DFT results

Q: What does HSE06 give for CrRb2CsF6 [Fm-3m]?
A: The theoretical energy band gap is 5.62 eV.